DFT results

Task: estimate the PBEsol+DMFT result for a neutral O vacancy (next to 2 Pt and 1 Ru) in RuPtO4 (P21/c) (24-atom cell).
Answer: largest long-lived d-shell local moment in the paramagnetic state 0.915 Bohr magnetons and highest instantaneous on-site magnetic moment of the d electrons 1.798 Bohr magnetons

Q: What does PBEsol+DMFT give for Sn_{In}^0 in Ni3InSnS2 (R-3m) (28-atom cell)?
A: The largest long-lived d-shell local moment in the paramagnetic state is 0.069 Bohr magnetons and the highest instantaneous on-site magnetic moment of the d electrons is 0.982 Bohr magnetons.

Q: What does PBEsol+DMFT give for v_{Si}^0 in ZnMnSiO5 (P-1) (32-atom cell) (remark: not the ground state)?
A: The largest long-lived d-shell local moment in the paramagnetic state is 2.613 Bohr magnetons and the highest instantaneous on-site magnetic moment of the d electrons is 2.916 Bohr magnetons.

Q: What does PBEsol+DMFT give for As_{P} (site 1 of 3) in Y2Co12P7 (P-6) (1 in 14)?
A: The largest long-lived d-shell local moment in the paramagnetic state is 0.372 Bohr magnetons and the highest instantaneous on-site magnetic moment of the d electrons is 1.448 Bohr magnetons.

Task: estimate the PBEsol+DMFT result for AgCrSnSe4 (Imma).
Answer: largest long-lived d-shell local moment in the paramagnetic state 3.269 Bohr magnetons and highest instantaneous on-site magnetic moment of the d electrons 3.482 Bohr magnetons

Q: What does PBEsol+DMFT give for MnGe4Se5 (I4)?
A: The largest long-lived d-shell local moment in the paramagnetic state is 4.760 Bohr magnetons and the highest instantaneous on-site magnetic moment of the d electrons is 4.787 Bohr magnetons.

Task: estimate the PBEsol+DMFT result for the FeCo4Al5 (110) surface (P4/mmm) (6.0 Å film).
Answer: largest long-lived d-shell local moment in the paramagnetic state 1.583 Bohr magnetons, highest instantaneous on-site magnetic moment of the d electrons 2.150 Bohr magnetons and quasiparticle mass renormalisation 3.055

Task: estimate the PBEsol+DMFT result for NiIn2GeO6 (R3).
Answer: largest long-lived d-shell local moment in the paramagnetic state 1.884 Bohr magnetons and highest instantaneous on-site magnetic moment of the d electrons 1.916 Bohr magnetons

Task: estimate the PBEsol+DMFT result for Hf2VPtN (P4/mmm).
Answer: largest long-lived d-shell local moment in the paramagnetic state 0.935 Bohr magnetons and highest instantaneous on-site magnetic moment of the d electrons 2.015 Bohr magnetons

Task: estimate the PBEsol+DMFT result for the Mn3Al2B2 (100) surface (Cmmm) (4.3 Å film).
Answer: largest long-lived d-shell local moment in the paramagnetic state 3.654 Bohr magnetons and highest instantaneous on-site magnetic moment of the d electrons 3.763 Bohr magnetons

Q: What does PBEsol+DMFT give for the SrMg2Rh (11-20) surface (R3m) (4.6 Å film)?
A: The largest long-lived d-shell local moment in the paramagnetic state is 0.010 Bohr magnetons, the highest instantaneous on-site magnetic moment of the d electrons is 0.778 Bohr magnetons and the quasiparticle mass renormalisation is 1.009.

Q: What does PBEsol+DMFT give for Cr_{W} in WTi2SiC4 (P3m1) (1 in 4)?
A: The largest long-lived d-shell local moment in the paramagnetic state is 2.099 Bohr magnetons and the highest instantaneous on-site magnetic moment of the d electrons is 2.612 Bohr magnetons.

Q: What does PBEsol+DMFT give for CaNiO3 (I4/mcm)?
A: The largest long-lived d-shell local moment in the paramagnetic state is 0.070 Bohr magnetons, the highest instantaneous on-site magnetic moment of the d electrons is 1.216 Bohr magnetons and the quasiparticle mass renormalisation is 1.157.

Task: estimate the PBEsol+DMFT result for the (001) surface of CaRu4Ge6 (I-42m) (9.1 Å film).
Answer: largest long-lived d-shell local moment in the paramagnetic state 0.113 Bohr magnetons, highest instantaneous on-site magnetic moment of the d electrons 1.451 Bohr magnetons and quasiparticle mass renormalisation 1.110

Q: What does PBEsol+DMFT give for Fe-langasite Sr3Fe3Si2NbO14 (remark: not the ground state)?
A: The largest long-lived d-shell local moment in the paramagnetic state is 4.682 Bohr magnetons and the highest instantaneous on-site magnetic moment of the d electrons is 4.712 Bohr magnetons.

Task: estimate the PBEsol+DMFT result for Zr_{Hf} in HfFe2Al (P4/mmm) (12.5% Zr) (remark: doubtful: the result may owe much to the strain of another method's geometry).
Answer: largest long-lived d-shell local moment in the paramagnetic state 0.548 Bohr magnetons and highest instantaneous on-site magnetic moment of the d electrons 1.759 Bohr magnetons